Formula	System	Method	Remark	Result
Ge-centred dangling bond with O₂Ge back-bonds near the interface of GeO2 on Ge(001), model #2	a-GeO2 side of interface 1, d = 1.2 Å	HISS	one site in one model; the same calculation in HSE06 missed its lab check	transition level above valence band of Ge (+1/-1) 0.70 eV
Ge dangling bond (backed by two Ge and one O) with P in place of the Ge near the interface of SiO2 on Ge(001)	at a depth of 0.6 Å in the Ge from interface 1	TASK	one site in one model; one charge is only metastable; the same calculation in HSE06 missed its lab check	transition level above valence band of Ge (+2/0) -1.38 eV
Ge dangling bond with two Ge and one O back bonds near the Ge(001)/Al2O3 interface	0.2 Å inside the Ge from interface 2, where its bottom (001) surface meets Al2O3	DFT-HSE06	one site in one model; this method failed its lab check on Si and SiC	transition level above valence band of Ge (+1/-1) 0.25 eV; transition level below conduction band of Ge (+1/-1) 0.41 eV; transition level above valence band of amorphous Al2O3 (+1/-1) 2.51 eV; transition level below conduction band of amorphous Al2O3 (+1/-1) 2.93 eV
near-interface Ge dangling bond with three Ge back-bonds at HfO2/Ge(001)	0.6 Å inside the Ge from interface 2, where its bottom (001) surface meets HfO2	DFT-HSE06	one site in one model; one charge is only metastable; this method failed its lab check on Si and SiC	transition level above valence band of Ge (+1/0) -0.29 eV; transition level below conduction band of Ge (+1/0) 0.95 eV; transition level above valence band of amorphous HfO2 (+1/0) 1.51 eV; transition level below conduction band of amorphous HfO2 (+1/0) 4.05 eV; transition level above valence band of Ge (0/-1) -0.04 eV; transition level below conduction band of Ge (0/-1) 0.70 eV